First-principles data

crystal & space group & system & theory & remark & result & observed \\
\hline
W$_{7}$Na & P$\bar{4}$m2 & biaxial ε$_{∥}$ = +3%, (110) plane & PET-OMAD-S (machine-learned potential) & - & E$_{strain}$ 27.35 meV per atom; average in-plane stress (tensile positive) 8.848 GPa & - \\
WCu$_{2}$S$_{2}$Se$_{2}$ & Fmm2 & - & r²SCAN+rVV10 & - & computed electronic band gap 1.30 eV & - \\
wurtzite BP & - & external pressure of 2.5 GPa & DFT-LDA & - & minimum optical phonon frequency ω$_{min}$ at the Γ point (imaginary modes negative) 211.9 cm-1; mean electronic dielectric constant ε$_{∞}$ 9.152 & BP (F-43m) at ambient pressure: electronic permittivity = 7.8 (300 K) \\
Al$_{4}$GaP$_{5}$ & Imm2 & - & MACE-MPA-0 (machine-learned potential) & - & minimum optical phonon frequency ω$_{min}$ at the Γ point (imaginary modes negative) 88.55 cm-1 & - \\
GaScY$_{2}$N$_{4}$ & R3m & - & DFT (PBE) & - & directionally averaged hole effective mass (harmonic mean) 0.594 m_0 & - \\
S & P3$_{2}$21 & - & HSE06 hybrid DFT & - & computed electronic band gap 2.77 eV & S (orthorhombic, Fddd): band gap = 2.6 eV \\
Ir$_{7}$PtGe$_{7}$Si & Cm & lattice fixed to that of PtNi$_{7}$Ge$_{7}$Si & DFT (PBE) & - & density of electronic states g(E) within roughly 0.4 eV on either side of the Fermi level 0.367 states/eV per atom & - \\
Mg4SnGeSi2O12 & P1 & - & HSE06 hybrid DFT & - & computed electronic band gap 4.65 eV & - \\
WPbSe$_{4}$ & I4$_{1}$/a & - & PET-OMAD-S (machine-learned potential) & - & minimum optical phonon frequency ω$_{min}$ at the Γ point (imaginary modes negative) 26.11 cm-1 & - \\
aluminum chloride (AlCl3) & - & nanosheet, ε_biax = +2% in plane & PET-MAD-S 1.6+D3(BJ) (machine-learned potential) & without LO-TO splitting & highest optical phonon frequency at Γ 478 cm-1 & - \\
WC & P63mc & - & DFT (PBE) & - & ΔH$_{f}$ 0.42 eV atom⁻¹ & WC (P-6m2): formation enthalpy = -38 kJ/mol (298 K) \\
CsCl-type AlRu & - & - & r2SCAN meta-GGA & - & density of electronic states g(E) within roughly 0.2 eV on either side of the Fermi level 0.766 states/eV per atom; average band velocity magnitude at E$_{F}$ 5.745 10⁵ m/s & - \\